Crystal	Space group	Theory	Imaginary part of the dielectric constant due to interband transitions at 0.5 eV	Imaginary part of the dielectric constant due to interband transitions at 0.75 eV	Imaginary part of the dielectric constant due to interband transitions at 1 eV	Imaginary part of the dielectric constant due to interband transitions at 1.25 eV	Imaginary part of the dielectric constant due to interband transitions at 1.5 eV	Imaginary part of the dielectric constant due to interband transitions at 2 eV
CoWV₆	Pm3̄, cubic	DFT-r2SCAN	98	73	66	54	51	32